When thermal atomic layer deposition of iridium on Ir(111) with iridium acetylacetonate (Ir(acac)3) followed by HI and then H2 (doses: 10 Pa for 2 s then 100 Pa for 10 s then 100 Pa for 10 s, with 5 s purges, acac: acetylacetonate) is calculated with a mean-field microkinetic model on r2SCAN+rVV10//rev-vdW-DF2 (worse than guessing on published processes) (remark: this model missed its lab check; the model has no sink for the precursor's carbon, so any that stays limits growth), the lower bound of the atomic layer deposition temperature window, scanned over 50–400 °C is 250 °C.